Calculated properties

Task: estimate the PBEsol on r2SCAN geometries result for the mean line of the regular Hf atoms 3 to 5.5 Å from the metal in the amorphous HfO2 in a stack of amorphous HfO2 between TiN(001) electrodes (remark: one small model of the interface; the stack has a lower, rebuilt form; the frozen core made Hf's shifts 21% too large in test molecules).
Answer: standard deviation over atoms of the initial-state Hf 4f shift 0.35 eV